| Compound | Symmetry | System | Method | Remark | Result | measured |
|---|---|---|---|---|---|---|
| monoclinic HfO2 | P21/c | - | HSE03 | - | computed energy gap 5.29 eV | band gap 5.7 eV (monoclinic) |
| Nb3CN2 | Amm2, orthorhombic | - | DFT (PBE) | - | heat of formation -0.85 eV/atom | - |
| Ti8V2C3N3 | P3m1 | - | DFT (PBE) | - | computed energy gap 0.00 eV | - |
| ordered In0.4Al0.6As | R3m, rhombohedral | - | PET-OMat-S (machine-learned potential) | - | single-crystal elastic constant C44 28.88 GPa; ν (Hill average) 0.262; estimated Vickers hardness (empirical correlation) 4.938 GPa | - |
| lead aluminate | Ama2, orthorhombic | substitutional silicon impurity at the aluminum site (Si_Al), 1 in 12 | r²SCAN+rVV10 | - | energy of substitution 2.01 eV | - |
| ordered LiMg0.75Cd0.25 | R-3m, rhombohedral | substitutional indium impurity at the magnesium site (In_Mg) (8-fold site), 1 in 12 | DFT (PBEsol) | doubtful: it includes the strain energy of another functional's geometry | energy of substitution -0.77 eV | - |
| titanium palladium silicide (TiPdSi2) | P2_1/m, monoclinic | (010) slab, 5.3 Å film | DFT (PBE) | - | work function 4.34 eV | - |
| AuCuSn2 | P-3m1 | (11-20) surface, 6.5 Å film | DFT (PBEsol) | - | DOS within ~0.2 eV of EF 0.593 states/eV per atom | - |
| SiCO4 | C222_1, orthorhombic | neutral oxygen self-interstitial (O_i), 24-atom cell, from the pure elements | DFT (PBE) | - | ΔEf 2.15 eV | - |
| scandium indium gallium oxide (ScInGa2O6) | R3, rhombohedral | - | DFT (PBE) | doubtful: it includes the strain energy of another functional's geometry | mixing enthalpy with respect to R3 ScIn3O6 and R3 ScGa3O6 9.957 meV atom⁻¹ | - |
| In2GaPAs2 | Cm, monoclinic | (010) slab, 6.2 Å film | PBE0@PBE | - | EA 4.07 eV | - |
| CdPbSTe | R3m, rhombohedral | (11-20) slab, 6.3 Å film | DFT (LDA) | - | computed energy gap 1.80 eV | - |
| In2AlP2Sb | P3m1 | neutral In vacancy (site 1 of 4), 36-atom cell | DFT (PBEsol) | - | mean outward displacement of first-shell atoms from the defect site -0.478 Å; max. displacement of host atoms 0.582 Å | - |
| GeSi2 | P3m1 | - | rSCAN | - | computed energy gap 0.75 eV | - |
| In2CTe | R3m | (11-20) surface, 8.0 Å film | hybrid DFT (HSE06) | - | ionization potential (IP) 5.25 eV | - |
| manganese cobalt silicide (MnCoSi) | Pnma, orthorhombic | (100) slab, 11.2 Å film | DFT (PBEsol) | - | work function 4.21 eV | - |
| ZrReSi | P31m | - | DFT (r2SCAN) | - | DOS within ~0.4 eV of EF 0.249 states/eV per atom | - |
| intermetallic CaAu2Cd | Fm-3m, cubic | - | DFT (r2SCAN) | - | DOS within ~0.4 eV of EF 0.352 states/eV per atom | - |
| ordered Sn0.25Ge0.75 | P-3m1, trigonal | (10-10) slab, 7.2 Å film, hydrogen-capped | DFT (LDA) | - | ionization potential (IP) 4.18 eV | - |
| rock-salt CsCl | Fm-3m | - | r²SCAN+D3(BJ) | doubtful: it includes the strain energy of another functional's geometry | heat of formation -2.30 eV/atom | CsCl (Pm-3m): formation enthalpy -433.3 kJ/mol (298 K) |
| chalcopyrite cadmium germanium arsenide | - | (110) slab, 8.4 Å film | HSE06+D3(BJ) | - | computed smallest valence-to-conduction band gap at the same k-point 1.440 eV | bulk CdGeAs2 (I-42d): band gap 0.53 eV (0 K) |
| Zn2SnSiO6 | R3 | - | rigid-ion Morse (force field) | - | modulus of rigidity (Hill average) 95.94 GPa; Young's modulus E in the Hill approximation 250.9 GPa; highest zone-center phonon frequency of the computed cell 860.1 cm⁻¹; mixing enthalpy with respect to R3c ZnSnO3 and R3c ZnSiO3 24.71 meV atom⁻¹; ν (Hill average) 0.308; polycrystalline longitudinal elastic wave velocity vl 7.414 km s⁻¹ | - |
| WTeSe | - | two-dimensional crystal | DFT (r2SCAN) | doubtful | ionization potential (IP) 4.58 eV | - |
| In4AsSb3 | Amm2 | - | DFT (r2SCAN) | - | lattice parameter a 4.561 Å; cell parameter along the b axis 9.128 Å; unit-cell edge length c 12.89 Å | - |